DFT results

[r2SCAN+SOC] orthorhombic NbOF3 (Cmcm, orthorhombic), holes in the valence band: S at carrier concentration 1e+18 cm⁻³ and T = 300 K = 655 uV/K, S at carrier concentration 1e+19 cm⁻³ and T = 300 K = 457 uV/K, S at carrier concentration 1e+20 cm⁻³ and T = 300 K = 263 uV/K, S at carrier concentration 1e+21 cm⁻³ and T = 300 K = 90 uV/K